{"formula": "InTaP₂O₈", "sg": "C2/m, No. 12", "xc": "r2SCAN + SOC", "valence spin splitting [meV]": 0.00, "valence spin splitting coefficient α [eV Å]": 0.00, "conduction spin splitting [meV]": 0.00, "conduction spin splitting coefficient α [eV Å]": 0.00}
{"formula": "BSeF", "sg": "P2₁/m, No. 11", "xc": "r2SCAN + SOC", "valence spin splitting [meV]": 0.00, "valence spin splitting coefficient α [eV Å]": 0.00, "conduction spin splitting [meV]": 0.00, "conduction spin splitting coefficient α [eV Å]": 0.00}
{"formula": "GaBaAsO", "sg": "P6₃mc, No. 186", "xc": "r2SCAN + SOC", "valence spin splitting [meV]": 0.00, "conduction spin splitting [meV]": 0.00, "conduction spin splitting coefficient α [eV Å]": 0.13}
{"formula": "SnSr₂S₃", "sg": "C2/c, No. 15", "xc": "r2SCAN + SOC", "valence spin splitting [meV]": 0.00, "valence spin splitting coefficient α [eV Å]": 0.00, "conduction spin splitting [meV]": 0.00, "conduction spin splitting coefficient α [eV Å]": 0.00}
{"formula": "Na₂Si₂Se₅", "sg": "Cmcm, No. 63", "xc": "r2SCAN + SOC", "valence spin splitting [meV]": 0.00, "valence spin splitting coefficient α [eV Å]": 0.00, "conduction spin splitting [meV]": 0.00, "conduction spin splitting coefficient α [eV Å]": 0.00}
{"formula": "Ge₂SiF₈", "sg": "C2/m, No. 12", "xc": "r2SCAN + SOC", "valence spin splitting [meV]": 0.00, "valence spin splitting coefficient α [eV Å]": 0.00, "conduction spin splitting [meV]": 0.00, "conduction spin splitting coefficient α [eV Å]": 0.00}
{"formula": "InTeF", "sg": "P2₁/m, No. 11", "xc": "r2SCAN + SOC", "valence spin splitting [meV]": 0.00, "valence spin splitting coefficient α [eV Å]": 0.00, "conduction spin splitting [meV]": 0.00, "conduction spin splitting coefficient α [eV Å]": 0.00}
{"formula": "C₁₄H₁₂BClN₂O₂", "sg": "C2/m, No. 12", "xc": "r2SCAN + SOC", "valence spin splitting [meV]": 0.00, "valence spin splitting coefficient α [eV Å]": 0.00, "conduction spin splitting [meV]": 0.00, "conduction spin splitting coefficient α [eV Å]": 0.00}
{"formula": "GaVO4", "sg": "I-4", "xc": "r2SCAN + SOC", "valence spin splitting [meV]": 0.00, "conduction spin splitting [meV]": 0.00}
{"formula": "ScNaS₂", "sg": "R3̄m, No. 166", "xc": "r2SCAN + SOC", "valence spin splitting [meV]": 0.00, "valence spin splitting coefficient α [eV Å]": 0.00, "conduction spin splitting [meV]": 0.00, "conduction spin splitting coefficient α [eV Å]": 0.00}
{"formula": "LiSi2As3", "sg": "Cc", "xc": "r2SCAN + SOC", "valence spin splitting [meV]": 14, "valence spin splitting coefficient α [eV Å]": 0.34, "conduction spin splitting [meV]": 5}
{"formula": "K₂AlF₅ (potassium pentafluoroaluminate)", "sg": "P4/mmm, No. 123", "xc": "r2SCAN + SOC", "valence spin splitting [meV]": 0.00, "valence spin splitting coefficient α [eV Å]": 0.00, "conduction spin splitting [meV]": 0.00, "conduction spin splitting coefficient α [eV Å]": 0.00}